crystal & symmetry & system & functional & remark & energy of H2O's fragments side by side in r2SCAN [eV] \\
\hline
rock-salt HfN & Fm-3m & (1 0 0) surface & r2SCAN & on (100), O next to Hf, H to N & -0.80 \\
orthorhombic BaCa2Ru2O7 & Cmc21 & (1 0 0) surface & r2SCAN & on (100), O next to Ca, H to O & -1.50 \\
orthorhombic TaVBC & Cmcm & (0 1 0) surface & r2SCAN & on (010), O next to Ta, H to C & -0.66 \\
hexagonal Mn2FeN3 & P63/mmc & (0001) surface & r2SCAN & on (0001), O next to Mn, H to N & -0.81 \\